Computed values

## amorphous InGaZnO4 (cooled at 3 K/ps), O atom (bonded to 1 Ga and 2 Zn; 3.39 Å from the defect) at an O vacancy holding two H (charge 0; as two H on metals; the missing O was bonded to 3 Ga; nearest metals Ga at 1.6 Å, Ga at 2.1 Å, Ga at 2.8 Å, Ga at 2.9 Å and Zn at 3.3 Å)
r2SCAN meta-GGA results
remark: not checked against measurements; a learned potential made the glass; includes a lasting rearrangement of the glass; with the core hole its sign may differ
O 1s XPS binding energy shift (initial-state approximation) referenced to the mean of all O sites in the defect-free film: -0.70 eV
change in the atom's initial-state O 1s binding energy on introducing the defect: -0.41 eV